BaCr2O4 (Pmmn) by Boltzmann equation in r²SCAN+U (remark: without scattering by spins) => lattice thermal conductivity anisotropy κ_max/κ_min at 600 K (r2SCAN+U, BTE) 2.64, lowest directional κ_L at 600 K (r2SCAN+U, phonon BTE) 3.66 W/m·K, κ_l,avg at T = 600 K from r²SCAN+U 7.50 W/m·K